At the r2SCAN+rVV10//rev-vdW-DF2 level, NH₃* on hfac-precovered Ir(111) (1.9 hfac/nm²) (1.61 nm² cell, hfac: hexafluoroacetylacetonate) (remark: the same calculation in rev-vdW-DF2 missed its lab check on clean surfaces; the clean surface's cell may differ in width) shows a change in adsorption energy relative to the clean surface (positive = weaker binding) of -0.24 eV. At the r2SCAN+rVV10//rev-vdW-DF2 level, SiH₃SiH₂ adsorbed at Ru(101̄5) with 2.4 nm⁻² of pre-adsorbed Me-amd (1.69 nm² cell, Me-amd: N,N'-dimethylacetamidinate) (remark: the same calculation in rev-vdW-DF2 missed its lab check on clean surfaces; an adsorbate has partly split; an adsorbed state may be short-lived; the clean surface was searched harder than the layer; the clean surface's cell may differ in width) shows a change in adsorption energy relative to the clean surface (positive = weaker binding) of 0.17 eV.